formula & space group & system & functional & formation energy from the elements [eV/atom] & observed \\
\hline
CaAs2O6 & P63/mcm & - & DFT-r2SCAN & -1.93 & - \\
B1 yttrium nitride & - & - & DFT-HSE06 & -1.81 & formation enthalpy -71 kcal/mol, or -1.54 eV/atom (298 K) \\
K$_{2}$NaTlCa$_{4}$Re$_{4}$O$_{20}$ & No. 51 & - & DFT-r2SCAN & -2.27 & - \\
Cu7Al2O10 & C2/m & - & r²SCANh & -1.44 & - \\
ZnMnN$_{2}$ & No. 156 & - & DFT-r2SCAN & -0.28 & - \\
NbMoAl$_{6}$ & No. 65 & - & DFT-r2SCAN & -0.39 & - \\
LiCu3TiTe4 & P-43m & - & DFT-r2SCAN & -0.54 & - \\
Ag2Au4Ga3Al3O12 & C2/m & no spin & DFT-HSE06 & -1.60 & - \\
Bi$_{2}$PtIr$_{2}$Te$_{4}$ & No. 164 & - & r²SCAN+rVV10 & -0.28 & - \\
Ba$_{2}$YO$_{3}$F & No. 113 & no spin & DFT-r2SCAN & -3.48 & - \\
Li$_{2}$CdTe$_{2}$ & No. 160 & - & r²SCAN+rVV10 & -0.90 & - \\
W3PoTe12O48 & P-1 & - & r²SCANh & -1.13 & - \\
KLiY$_{2}$Ge$_{2}$S$_{6}$ & No. 11 & - & r²SCAN+rVV10 & -1.50 & - \\
CsHf8N10 & R-3m & - & r²SCAN+rVV10 & -1.83 & - \\
Li$_{9}$Ag$_{3}$As$_{4}$ & No. 121 & - & r²SCAN+rVV10 & -0.58 & - \\
In$_{3}$W$_{4}$Se$_{11}$ & No. 143 & - & vdW-DF3-opt2 & -0.49 & - \\
Mg$_{3}$Au$_{15}$Zn$_{7}$In$_{3}$ & No. 146 & - & DFT-r2SCAN & -0.26 & - \\
W5Si3-type Cr$_{5}$Si$_{3}$ & - & no spin & DFT-r2SCAN & -0.13 & Cr5Si3 (I4/mcm): formation enthalpy -279.6 kJ/mol (298.15 K) \\
Be$_{10}$Se$_{11}$ & No. 12 & - & r²SCAN+rVV10 & -0.85 & - \\
Co$_{2}$ZnGa$_{4}$Ge & No. 3 & - & r²SCAN+rVV10 & -0.14 & - \\
YCuO$_{3}$ & No. 57 & no spin & DFT-r2SCAN & -2.30 & - \\
potassium silicide (KSi) & No. 218 & - & DFT-HSE06 & -0.06 & - \\
TaVO$_{4}$ & No. 119 & - & DFT-HSE06 & -2.87 & - \\
KMo$_{3}$N$_{4}$ & No. 164 & - & DFT-r2SCAN & -0.51 & - \\